Simulation summary

Within rev-vdW-DF2, TaNb2WC4 (R3m) is found to have a density of states within about 0.2 eV of the Fermi level of 0.349 states/eV per atom.

The (100) facet of tetragonal Nb₆VPd (I4/mmm, tetragonal) (6.9-Å-thick slab) was studied in PBEsol, where its density of states within about 0.2 eV of the Fermi level equals 1.234 states/eV per atom.

The (100) facet of orthorhombic Zr₂Sn (Pnma, orthorhombic) (5.9-Å-thick slab) was studied in mTASK, where its density of states within about 0.2 eV of the Fermi level equals 0.894 states/eV per atom.

Within PBEsol, tetragonal BaYBi (I4/mmm, tetragonal) is found to have a density of states within about 0.2 eV of the Fermi level of 1.459 states/eV per atom.

The (112̄0) facet of rhombohedral Y₂TeS (R3m, rhombohedral) (4.0-Å-thick slab) was studied in r2SCAN, where its density of states within about 0.2 eV of the Fermi level equals 0.820 states/eV per atom.

Within HSE06, a (101̄0)-oriented slab of CoNiGe (around 11 Å in thickness, indices relative to the ordered structure's axes, outermost Co exchanged for Ir) is found to have a density of states within about 0.2 eV of the Fermi level of 0.257 states/eV per atom, a spin polarisation near the Fermi level of -6.68 % and a largest spin moment on one atom of 1.729 μB.

Within PBEsol, the (101) facet of tetragonal Ba₂CaCu₂ZnO₆ (P4/mmm, tetragonal) (7.3-Å-thick slab) is found to have a density of states within about 0.2 eV of the Fermi level of 0.446 states/eV per atom.

Within HSE06, a (110)-oriented slab of MnPt₂Al (~12 Å thick, outermost Al replaced by Zn) is found to have a density of states within about 0.2 eV of the Fermi level of 0.310 states/eV per atom, a spin polarisation near the Fermi level of -2.77 % and a largest spin moment on one atom of 4.543 μB.

TiPdNiSn (F-43m) was studied in LDA, where its density of states within about 0.2 eV of the Fermi level equals 0.666 states/eV per atom and its mean Fermi velocity equals 3.097 10⁵ m/s.

The (110) facet of tetragonal Mg₂CuAl (P4mm, tetragonal) (4.2-Å-thick slab) was studied in HSE06, where its density of states within about 0.2 eV of the Fermi level equals 0.216 states/eV per atom.

Within HISS, orthorhombic W₃Mo₂Ni (Amm2, orthorhombic) is found to have a density of states within about 0.2 eV of the Fermi level of 0.390 states/eV per atom.

Within r2SCAN, the (100) facet of tetragonal SrMgPt₂Zn (I4̄m2, tetragonal) (4.2-Å-thick slab) is found to have a density of states within about 0.2 eV of the Fermi level of 0.262 states/eV per atom.

A (001)-oriented slab of Ti₄CSb₂ (around 14 Å in thickness, indices relative to the ordered structure's axes, outermost Ti exchanged for Hf) was studied in PBEsol, where its density of states within about 0.2 eV of the Fermi level equals 0.700 states/eV per atom.

Within LDA, the (110) surface of Ta5Pd (P4/mmm) (9.3 Å film) is found to have a density of states within about 0.2 eV of the Fermi level of 1.049 states/eV per atom.

Within r2SCAN, the (100) surface of Sr2NiH5 (I4mm) (7.8 Å film) is found to have a density of states within about 0.2 eV of the Fermi level of 0.305 states/eV per atom.

Within HSE12s, the (110) surface of VAgAl2 (P4/mmm) (3.9 Å film) is found to have a density of states within about 0.2 eV of the Fermi level of 0.167 states/eV per atom.